First-principles data

compound  symmetry  system  functional  remark  result
tetragonal Pd₅ZnP  P4/mmm  (001) top surface, current along [100], single crystal with fully diffuse surfaces  r2SCAN + a Boltzmann size-effect model  not checked against measurements; its bulk resistivity comes from a calculation that missed its lab check  thin-film resistivity at 295 K and 5 nm thickness 25.7 μΩ cm; thin-film resistivity at 295 K and 10 nm thickness 19.7 μΩ cm; thin-film resistivity at 295 K and 20 nm thickness 16.3 μΩ cm
Ru₅₄Ta₃₆N₁₀ in amorphous form  -  melt-quenched  PBEsol  a learned potential made the glass  minimum N–N interatomic distance 2.51 angstrom; smallest distance between nitrogen and tantalum atoms 1.97 angstrom; smallest distance between nitrogen and ruthenium atoms 1.92 angstrom; minimum Ta–Ta interatomic distance 2.74 angstrom; smallest distance between tantalum and ruthenium atoms 2.40 angstrom; minimum Ru–Ru interatomic distance 2.34 angstrom
dried amorphous SiO₂ surface with strained, exposed Si and a free OH density of 1.4 nm⁻²  -  C atom (in C2H4; bonded to 2 H and C, and to O of the surface) of reacted C2H4 (inserted into a surface Si-O bond), coverage 0.69 per nm²  r2SCAN on r2SCAN+rVV10 geometries  one small patch, and a learned potential made the glass; the surface is metastable, as it has a lower form; other products may be lower  ground-state partial charge on C from Bader analysis 0.47 e; final-state partial charge on C from Bader analysis, including the charge of the core hole -0.57 e; extra electrons in the adsorbate's Bader volumes with the core hole relative to the ground state (overestimate of charge transfer) 0.63
SiC (polytype 3C, space group F-43m, dopant Sn, C-site dopant occupancy 3.12%, concentration 1.5×10²¹ cm⁻³)  -  periodic array of neutral dopants, at the undoped r2SCAN lattice, no spin-orbit coupling  r2SCAN  not checked against measurements  doped-to-undoped conduction band velocity ratio at the filling level for one electron per dopant, corrected for supercell band folding 1; spectral weight of the unfolded conduction band at the level corresponding to one electron per dopant 83 %; relative Sn weight in conduction-band states at the one-electron-per-dopant filling level 4.6 %; CB weight on replaced host atom (undoped, at E_F for n = N_dopant) 0.9 %
La2Cu2In  P4/mbm  r2SCAN structure  r2SCAN + Boltzmann transport with a constant relaxation time  this method missed its lab check on Hall coefficients for a constant mean free path; the mean Hall coefficient's sign depends on the scattering that is assumed  ordinary Hall coefficient for B ∥ a and ω_cτ ≪ 1 at 295 K (R_H < 0 for electrons) -1.45 ×10⁻¹⁰ m³/C; ordinary Hall coefficient R_0 in the low-field limit (T = 295 K, H ∥ c, negative for electrons) -0.758 ×10⁻¹⁰ m³/C; direction-averaged ordinary low-field Hall coefficient R_H at 295 K (negative for electrons) -1.22 ×10⁻¹⁰ m³/C
SrNi2Sb2  I4/mmm  r2SCAN structure  r2SCAN + SOC + Boltzmann transport with a constant mean free path  the same calculation in r2SCAN missed its lab check  ordinary Hall coefficient for B ∥ a and ω_cτ ≪ 1 at 295 K (R_H < 0 for electrons) 2.16 ×10⁻¹⁰ m³/C; ordinary Hall coefficient R_0 in the low-field limit (T = 295 K, H ∥ c, negative for electrons) -0.242 ×10⁻¹⁰ m³/C; direction-averaged ordinary low-field Hall coefficient R_H at 295 K (negative for electrons) 1.36 ×10⁻¹⁰ m³/C
gas-phase reaction SiMe3(NEt2) + HF → SiMe2F(NEt2) + CH4  -  -  r2SCAN-D4//PBE0-D3(BJ)  not checked against measurements; the barrier from the reactants' complex may be much higher  single-step enthalpy barrier at 298 K from separated reactants 112.1 kJ/mol
melt-quenched amorphous InGaZnO₄ (quench rate 3 K/ps)  -  O atom (bonded to 1 In, 1 Ga and 1 Zn; 2.89 Å from the defect) at an O vacancy (charge +2; the missing O was bonded to 1 In, 1 Ga and 2 Zn; nearest metals Zn at 2.2 Å, In at 2.5 Å, Ga at 2.7 Å, Zn at 3.0 Å and In at 3.5 Å)  LAK on r2SCAN geometries  such values missed their lab check; a learned potential made the glass; includes a lasting rearrangement of the glass; the sign means little, as η is near 1  NQCC C_Q for ¹⁷O 4.81 MHz
cubic Cu  Fm-3m  freestanding (111) thin film (t = 1.24 nm), 6 atomic layers, with 9 N atoms/nm² adsorbed in an ordered layer on the top face, 300 K, current along [10-1]  RPBE on rescaled r2SCAN geometries  not checked against measurements  ballistic conductance per unit width at E − E_F = -0.2 eV 11.5 G₀/nm; ballistic conductance per unit width at E − E_F = -0.1 eV 11.8 G₀/nm; ballistic conductance per unit width at E − E_F = +0.1 eV 11.0 G₀/nm; ballistic conductance per unit width at E − E_F = +0.2 eV 10.5 G₀/nm
chlorine at the coincidence-lattice interface between Mo(110) and the N-terminated (000-1) face of wurtzite-structure AlN  -  one solute atom per 0.84 nm², matched at 6:5 surface cells, rotated by 19.5°, AlN strained by 1.4% and -0.6%  r2SCAN  not checked against measurements; an idealized interface, with no sites tried inside the AlN  fracture-surface segregation energy of a solute in Mo, from a bulk substitutional site to the Mo fracture surface, negative if bound -6.27 eV
amorphous oxide with a metal composition of In:Ga:Zn = 1:4:1  -  O atom (bonded to 3 Ga; 3.80 Å from the defect) at interstitial H (charge -1; as a hydroxyl; nearest metals Ga at 2.4 Å, In at 2.4 Å, Ga at 2.6 Å, Ga at 2.7 Å and Ga at 3.3 Å)  HSE06 on r2SCAN geometries  such values missed their lab check; a learned potential made the glass; metals trap two of the electrons, and in HSE06 such forms are almost never as stable as charge +1; includes a lasting rearrangement of the glass  NQCC C_Q for ¹⁷O 4.75 MHz
cubic Rh  Fm-3m  open [11-2] step on the (111) surface, unreconstructed, one layer high, from the vicinal (243) surface with terraces 8.0 Å wide  r2SCAN+rVV10 on rescaled PBEsol geometries  this method missed its lab check; run without spin, though a magnetic state lies lower  ledge formation energy per edge repeat unit 1053 meV; step line energy 226.7 meV/Å
all-amorphous Al₂O₃-on-InGaZnO₄ stack  -  added Cu atom (bonded to 5 O at 1.94 to 2.09 Å; 2.3 Å into the amorphous InGaZnO4 from the interface) at Cu on Ga's site with added H (charge 0; spin moment 1 μB; 1.6 Å into the amorphous InGaZnO4 from the interface) in a stack  HSE06  one small model of the interface  Cu IAO charge (ground state) 1.30 e
cleavage of the Ga–Sb bond by HF in water for the Ga(OH)₂(H₂O)-SbH₂ cluster model of GaSb  -  3 further explicit waters, etchant at 1 mol/L, a path on which the metal first binds the new group  ωB97M-V/SMD//B3LYP-D4  this method missed its lab check; includes the metal's uptake of water; the metal may hold too few waters  ΔG of the reactant complex vs. separated reactants (25 °C) -3.9 kJ/mol; Gibbs energy of the first transition state relative to the separated reactants (Ga-F forms, Ga-O breaks and 3 H transfers, 25 °C) 24.5 kJ/mol; ΔG of the first intermediate (bond unbroken, new non-aqua ligand on the metal) vs. separated reactants at 25 °C -29.3 kJ/mol; Gibbs energy at 25 °C of the second transition state, where the gallium–antimony bond breaks, referenced to infinitely separated reactants 76.8 kJ/mol; Gibbs energy of the second intermediate relative to the separated reactants (with the bond broken and a new group other than water on the metal, 25 °C) 73.2 kJ/mol; Gibbs free energy of TS3 (H transfer) relative to the separated reactants at 25 °C 79.5 kJ/mol
orthorhombic TiSi₂  Fddd  Al diffusing by the vacancy mechanism, on Si's site, paired with a vacancy of Si, axes a < b < c  PBEsol on r2SCAN geometries  the same calculation in r2SCAN missed its lab check  diffusion activation energy at constant vacancy concentration 0.72 eV
monoclinic ZrO2  P21/c  vacancy of Zr, charge -3, spin 1/2, about C1 symmetry, nucleus: Zr with 7 O at 2.07 to 2.25 Å, 3.2 Å from the atom with the most spin  HSE06  this charge is never the stable one; the isotropic part lacks core polarization  b(⁹¹Zr) (axial hf coupling, A∥ = a + 2b) -0.07 MHz
amorphous oxide with a metal composition of In:Ga:Zn = 4:2:3  -  O atom (bonded to 3 In and 1 Zn at 2.00 to 2.26 Å), defect-free, quenched sample 3  LAK on r2SCAN geometries  such values missed their lab check; a learned potential made the glass  NQCC C_Q for ¹⁷O -2.92 MHz
near-interfacial H_i defect in an a-HfO₂/a-InGaZn₄O₇ stack  -  4.7 Å into the amorphous HfO2 from interface 1, bonded to 1 O at charge +1, bonded to 3 Hf at charge -1  HSE06  one site in one model; one charge is only metastable; this method missed its lab check; includes rebonding  unrelaxed trap level (0 → +1, initial-state geometry) above the valence band top of amorphous InGaZn₄O₇ 0.64 eV; structural relaxation energy after vertical charging, q = 0 to q = +1 6.09 eV; mass-weighted distortion ΔQ (+1/0) 17.7 amu^½ Å
cubic In₂O₃  -  substitutional Sb impurity at the In site, S6-symmetric In site, charge +2, no free-carrier scattering, 1e20 defects/cm³  PBEsol (partly with r2SCAN force constants) + T-matrix and Boltzmann transport  the same calculation in r2SCAN missed its lab check on dopants that give free carriers; the defect's scattering is probably a little low  κ_L (300 K, defect IFC perturbation only) 12.2 W m⁻¹ K⁻¹
gas-phase dissociative electron attachment e⁻ + SiF3(StBu) → SiF3⁻ + StBu  -  -  PBE0-D3(BJ)//ωB97X-D3(BJ)  not checked against measurements  0 K thermochemical threshold energy 1.66 eV
Cl_Si defect 4.2 Å beneath the Si-terminated MnP-type RhSi(011) surface  -  axes b < a < c  RPBE on rescaled rev-vdW-DF2 geometries  the same calculation in rev-vdW-DF2 missed its lab check on pure metals  ΔE for host + HCl(g) → host with Cl replacing one Si + ½ H₂(g) + Si(s) 3.97 eV
gaseous InMeCl2⁺  -  doublet, cation of: dichloro(methyl)indium  ωB97X-D3(BJ)  -  Hirshfeld charge on In 0.85 e; Hirshfeld charge of the methyl ligand 0.28 e; Hirshfeld charge q(Cl) per atom -0.07 e; In Hirshfeld spin population 0.13; Hirshfeld spin population on CH₃ 0.70; unpaired spin population on each chlorine from Hirshfeld analysis 0.08
H-terminated Si(110) except at the reaction site  -  reaction Ge2H6(g) → GeH3* + GeH3* (dissociative adsorption) at two top atoms that surface each other across a trough (bare Si and bare Si), 1.25 nm² cell  r2SCAN+rVV10  not checked against measurements  adsorption energy before reaction, E(adsorbed) − E(separated) -0.31 eV; energy change on going from the separated reactants to the product -2.35 eV
Pt  Fm-3m  free-standing 0.44 nm diameter [100] nanowire, 4 atoms per repeat  PBEsol  -  average bond length change upon relaxation from the ideal cut -5.4 %; maximum internuclear distance across the wire 2.5 angstrom